Calculated properties

I3Cl [P-1] | r²SCAN+D4 | calculated E_g: 1.20 eV